Computed values

Formula, Space group, Case, Functional, Remark, Result
WAl5, P6322, "As substituting for Al (site 3 of 3), 10% As", r2SCAN, -, unit cell dimension a 4.888 angstrom; c 8.820 angstrom; average bond length at the dopant site (12 nearest neighbors) 2.793 angstrom; relative variation of the volume per atom 0.729 %
Sr2AgGeSi2, No. 69, "neutral O in an interstitial position (O_{i}), 24-site supercell", HISS, "doubtful: the average over energy may be far from the value at the Fermi level itself, and can even change the other way", D(E) averaged from about 0.4 eV below to about 0.4 eV above EF 0.145 states/eV per atom
LaCuO3, No. 57, "(010) facet, 12.6 Å thick film", HISS, -, CBM depth below vacuum 3.57 eV
IrRhZnSi, No. 216, "neutral antisite Si on the Ir sublattice (Si_{Ir}), 64-atom supercell, referenced to the pure elements", PBEsol, doubtful, E_form 2.29 eV